crystal & system & theory & minimum distance between H of the molecule and B of the sheet [Å] & H-H bond length in the molecule [Å] & maximum atomic displacement in the sheet [Å] & net magnetic moment [μ_B] \\
\hline
one H2 molecule on free-standing monolayer h-BN with a triangular nine-atom hole (six B and three N) whose 9 rim atoms each carry one H & physisorbed & r²SCAN+rVV10 & 3.23 & 0.745 & 0.02 & 0.00 \\